A (101)-oriented surface of tetragonal BaIn2Te4 in P4/nbm (13.6 Å thick film) was studied in DFT-LDA (remark: doubtful: it includes the strain energy of another functional's geometry), where its specific surface energy equals 0.49 J m-2.

A (100)-oriented surface of tetragonal YBiV2O8 in I-4m2 (10.8 Å thick film) was studied in LDA+U (remark: doubtful: it includes the strain energy of another functional's geometry), where its specific surface energy equals 0.63 J m-2.

Within DFT (PBEsol), a (010)-oriented surface of monoclinic Fr2N2Br in C2/m (5.0 Å thick film) is found to have a specific surface energy of 0.16 J m-2.

Within PET-OMAD-S (machine-learned potential), a (11-20)-oriented surface of hexagonal BaZnGe in P6_3/mmc (4.4 Å thick film) is found to have a specific surface energy of 0.70 J m-2.

A (11-20)-oriented surface of rhombohedral ordered Mg0.25Zn0.75Rh in R-3m (8.5 Å thick film) was studied in HSE06 hybrid DFT (remark: doubtful: it includes the strain energy of another functional's geometry), where its specific surface energy equals 1.77 J m-2.

A (11-20)-oriented surface of hexagonal Ta4CN3 in P-6m2 (5.9 Å thick film) was studied in DFT (PBEsol), where its specific surface energy equals 3.29 J m-2.

A (11-20)-oriented surface of trigonal Co4PdNi in P3m1 (5.1 Å thick film) was studied in DFT (PBEsol), where its specific surface energy equals 2.52 J m-2.

A (11-20)-oriented surface of trigonal lutetium oxyselenide in P-3m1 (7.4 Å thick film) was studied in TM (remark: doubtful: it includes the strain energy of another functional's geometry), where its specific surface energy equals 1.31 J m-2.